Calculated properties

PBEsol molecular dynamics run on (0001) plane of graphite, one impact of a neutral 5 eV Ar atom, 60° off normal, 0 K slab, initial line of flight 1.74 and 1.03 Å from two outermost-layer C atoms (remark: not checked against measurements; one trajectory, not a mean) finished: deepest penetration of the argon projectile beneath the uppermost slab atom (negative if it stays above that atom) = -2.22 Å, greatest recoil energy of any of the slab's atoms = 0.24 eV
r2SCAN molecular dynamics run on pristine molybdenum (110) surface, one impact of a neutral 15 eV Ar atom, 0° off normal, aimed 0.1 Å from the uppermost Mo, initial line of flight 0.10 Å from top Mo and 1.47 Å from Mo at depth 2.1 Å, T_sub = 0 K (remark: one trajectory, not a mean) finished: deepest penetration of the argon projectile beneath the uppermost slab atom (negative if it stays above that atom) = -1.54 Å, shortest distance reached between the projectile and any molybdenum atom = 1.65 Å, energy of the most energetic Mo recoil in the target = 8.71 eV
r2SCAN molecular dynamics run on bare Si(100) p(2x2) slab with tilted dimers, one impact of a neutral 75 eV Ar atom, 0° off normal, aimed 0.1 Å from the uppermost Si, initial line of flight 0.10 Å from top Si and 1.82 Å from Si at depth 1.4 Å, T_sub = 0 K (remark: one trajectory, not a mean) finished: deepest penetration of the argon projectile beneath the uppermost slab atom (negative if it stays above that atom) = 0.78 Å, shortest distance reached between the projectile and any silicon atom = 1.25 Å, energy of the most energetic Si recoil in the target = 65.89 eV